[PBEsol + SOC] BaTaS3 [P63/mmc]: resistivity at room temperature with current parallel to a = 200 μΩ·cm, ρc(300 K) = 58 μΩ·cm
[r²SCAN] MoRu3 [P-6m2]: resistivity at room temperature with current parallel to a = 16 μΩ·cm, ρc(300 K) = 22 μΩ·cm